DFT results

Crystal	Space group	System	Functional	Remark	Defect formation energy [eV]
ordered PbSe₀.₇₅Te₀.₂₅	I4/mmm	neutral Pb-on-Se antisite defect (site 2 of 2), 40-atom cell, from the pure elements	r²SCAN+SOC	doubtful: it includes the strain energy of another functional's geometry	2.24
LaZrGe (lanthanum zirconium germanide)	P4/nmm	neutral missing La atom, 24-atom cell, from the pure elements	LDA	doubtful: it includes the strain energy of another functional's geometry	3.17